Calculated properties

[PBEsol] Zn3BiI3 (space group Pm): bulk modulus K = 18 GPa
[MACE-MPA-0+D3(BJ) (machine-learned potential)] HfZr3S3Se5 (space group P3m1): bulk modulus K = 38 GPa
[PET-OMat-S (machine-learned potential)] Nb5Cr (space group Cmmm): bulk modulus K = 179 GPa
[rVV10] GaAlSe3 (space group Cmc2_1): bulk modulus K = 38 GPa
[HSE06] YScCu6 (space group P4/mmm): bulk modulus K = 89 GPa
[r2SCAN] MgBe3P2N6 (space group P1): bulk modulus K = 211 GPa
[HSE06] PtGe2 (space group Fm-3m): bulk modulus K = 131 GPa
[PBEsol] Ag5Sn (space group R32): bulk modulus K = 108 GPa
[PET-MAD-S 1.6 (machine-learned potential)] CuPdAs (space group P4/nmm) (remark: doubtful: the cell is unstable against strain in DFT): bulk modulus K = 130 GPa
[PBEsol] Sc2TiZnN (space group P4/mmm): bulk modulus K = 131 GPa
[PBEsol] ordered PtI1.25Br0.75 (space group P1): bulk modulus K = 11 GPa
[PET-OMat-S (machine-learned potential)] Sr2RhAl (space group R3m): bulk modulus K = 30 GPa
[PBEsol] InGa4NAs4 (space group R3m): bulk modulus K = 76 GPa
[PBEsol] MgPd5 (space group Cmmm): bulk modulus K = 168 GPa
[PBEsol] LaMnGa (space group P4/nmm) (remark: not the ground state): bulk modulus K = 62 GPa
[HSEsol] In3GaSb4 (space group P-4m2): bulk modulus K = 50 GPa
[PBEsol] Zr3VCN (space group Imm2): bulk modulus K = 170 GPa
[SevenNet-0 (machine-learned potential)] In4AsBi3 (space group P-43m): bulk modulus K = 33 GPa
[SevenNet-l3i5 (machine-learned potential)] TiMo3Ga2C2 (space group P3m1): bulk modulus K = 183 GPa
[PET-OMAD-S (machine-learned potential)] MgS (space group P63mc), started as P63mc: bulk modulus K = 56 GPa; vs experiment: MgS (Fm-3m): bulk modulus 78.9 GPa
[PET-OMat-S (machine-learned potential)] ZnPbAs2 (space group R3m): bulk modulus K = 45 GPa
[rev-vdW-DF2] YTeI (space group Pmmn): bulk modulus K = 22 GPa
[PBEsol] In4TeN3 (space group Pm-3m): bulk modulus K = 99 GPa
[r2SCAN] GaAs (space group P6_3/mmc): bulk modulus K = 80 GPa; vs experiment: GaAs (F-43m): bulk modulus 75.4 GPa (single crystal, 298 K, from single-crystal elastic constants)
[PET-OMat-S (machine-learned potential)] Ti2NAs (space group P6_3/mmc): bulk modulus K = 178 GPa
[HSE06+D3(BJ)] LiTeO3F (space group C2/m): bulk modulus K = 21 GPa
[PBEsol] Ru2CoPtNi2Al6 (space group I4mm): bulk modulus K = 193 GPa
[PET-OMat-S (machine-learned potential)] Zr2GaN (space group R-3m): bulk modulus K = 133 GPa
[PET-OMAD-S (machine-learned potential)] Cu2HgIn2Se4S (space group Cm): bulk modulus K = 59 GPa
[PET-OMat-S (machine-learned potential)] Sc2Ru3Ni (space group R-3m): bulk modulus K = 178 GPa
[PBEsol] Cd2InBiO6 (space group R3): bulk modulus K = 140 GPa
[HSE06] AlB3P2Sb2 (space group Cmm2): bulk modulus K = 108 GPa